PET-OMAD-S (machine-learned potential) predicts that Zn2Cd3S3Te2 [C2] has a bulk modulus of 55 GPa. PET-OMAD-S (machine-learned potential) gives I4SeTl2 [I4/mmm] a bulk modulus of 13 GPa. HSE06 predicts that Ta2CrMn2Co [C2/m] has a bulk modulus of 266 GPa. PET-OMat-S (machine-learned potential) gives Cd4SSe2Te [I-42m] a bulk modulus of 44 GPa. HSE06 gives CaO6SrTeZn [Cm] a bulk modulus of 139 GPa. PBEsol gives CdMg3O4 [Pmm2] a bulk modulus of 127 GPa. PBEsol gives AlAsBiTe4Tl [P2/m] a bulk modulus of 42 GPa. PET-OMat-S (machine-learned potential) gives Au2BaGa2 [I4/mmm] a bulk modulus of 56 GPa. MACE-MPA-0 (machine-learned potential) gives Pd2Tl3 [P-3m1] a bulk modulus of 54 GPa. PET-MAD-S 1.6 (machine-learned potential) gives Ag2GePbS2Se2 [C2] a bulk modulus of 34 GPa. PBEsol gives As3Ba4PSc4 [I4mm] a bulk modulus of 24 GPa. HSE06 predicts that NiSi3VZr [Amm2] has a bulk modulus of 153 GPa. PET-OMat-S (machine-learned potential) gives Al3As6InSc2 [Pm] a bulk modulus of 74 GPa. PBEsol predicts that AlB2Ga2Sb5 [Cm] has a bulk modulus of 65 GPa. PET-OMat-S (machine-learned potential) predicts that Mo2VSi6 [C222] has a bulk modulus of 192 GPa. PBEsol gives MgO4SiZn [Imma] a bulk modulus of 178 GPa. PBEsol predicts that GeTiO4 [Cmmm] has a bulk modulus of 227 GPa. PET-OMat-S (machine-learned potential) predicts that AsBiSr2Zn [Cmc2_1] has a bulk modulus of 33 GPa. SOGGA gives sodium tetrathiotantalate (Na3TaS4) [P-43m] a bulk modulus of 9 GPa. MACE-MPA-0 (machine-learned potential) gives In4PAs2Sb [R3m] a bulk modulus of 50 GPa. rigid-ion Morse (force field) gives magnesium metagermanate (MgGeO3) [C2/m] a bulk modulus of 124 GPa. When MgGeO3 (ilmenite, R-3) is measured, the bulk modulus is 195 GPa (diamond-anvil powder XRD). HSE06 predicts that AlCoRu [Cmcm] has a bulk modulus of 179 GPa. PBEsol predicts that H8Hf3Zr [I4/mmm] has a bulk modulus of 153 GPa. PET-OMAD-S (machine-learned potential) predicts that NbW3 [P4/mmm] has a bulk modulus of 258 GPa.